formula	space group	case	functional	result
CuRh2Sn	Fm-3m, no. 225	lattice fixed to that of Rh2CuGe	mBEEF	density of states within about 0.2 eV of the Fermi level 0.327 states/eV per atom; mean Fermi velocity 6.115 10⁵ m/s
SrCaCu2	Amm2	-	r2SCAN	density of states within about 0.2 eV of the Fermi level 0.543 states/eV per atom; mean Fermi velocity 5.207 10⁵ m/s; Drude plasma energy (mean over directions) 4.441 eV; resistivity times mean free path, ρλ (mean over directions) 15.80 10⁻¹⁶ Ω m²
MoRu2W3	Cmmm, no. 65	-	PBEsol	density of states within about 0.2 eV of the Fermi level 0.782 states/eV per atom
FeMoV2	Fm-3m, no. 225	-	HSE06	density of states within about 0.2 eV of the Fermi level 0.239 states/eV per atom; shear modulus (Hill average) 127.0 GPa; Young's modulus (Hill average) 325.5 GPa; elastic constant C11 494.7 GPa; elastic constant C12 125.8 GPa; elastic constant C44 98.48 GPa